Computed values

silver tin diselenide in No. 123 by DFT-r2SCAN -> mean Bader charge (Ag) 0.41 e, mean Bader charge (Sn) 1.06 e, mean Bader charge (Se) -0.74 e
Nb12RuSn3 in Pmmm by DFT-r2SCAN -> mean Bader charge (Nb) 0.39 e, mean Bader charge (Ru) -1.62 e, mean Bader charge (Sn) -1.00 e
InAgSr3 in No. 63 by DFT-r2SCAN -> mean Bader charge (Sr) 1.12 e, mean Bader charge (Ag) -1.48 e, mean Bader charge (In) -1.87 e
BiCs3F7 in No. 8 by DFT-r2SCAN -> mean Bader charge (Cs) 0.93 e, mean Bader charge (Bi) 2.53 e, mean Bader charge (F) -0.76 e
Ag2La6C in No. 14 by DFT-r2SCAN -> mean Bader charge (La) 0.96 e, mean Bader charge (Ag) -1.81 e, mean Bader charge (C) -2.01 e
Np2CdTl3O9 in No. 164 by r²SCAN+U -> mean Bader charge (Tl) 0.86 e, mean Bader charge (Cd) 1.40 e, mean Bader charge (Np) 2.82 e, mean Bader charge (O) -1.07 e
PtLaAs in No. 194 by DFT-r2SCAN -> mean Bader charge (La) 1.70 e, mean Bader charge (Pt) -1.02 e, mean Bader charge (As) -0.67 e
YbZrSi2O7 in C2 by DFT-r2SCAN -> mean Bader charge (Yb) 1.76 e, mean Bader charge (Zr) 2.68 e, mean Bader charge (Si) 3.33 e, mean Bader charge (O) -1.59 e
Bi5In5Ca2 in No. 12 by r²SCAN+rVV10 -> mean Bader charge (Ca) 1.36 e, mean Bader charge (In) -0.07 e, mean Bader charge (Bi) -0.48 e
Sc2MgIr in P4/mmm by DFT-r2SCAN -> mean Bader charge (Sc) 1.42 e, mean Bader charge (Ir) -2.64 e
HfTi12Sn3 in Pmmm by DFT-r2SCAN -> mean Bader charge (Hf) -0.74 e, mean Bader charge (Ti) 0.51 e, mean Bader charge (Sn) -1.80 e
SnBiBS4 in No. 4 by r²SCAN+rVV10 -> mean Bader charge (Bi) 1.33 e, mean Bader charge (Sn) 1.10 e, mean Bader charge (B) 1.77 e, mean Bader charge (S) -1.05 e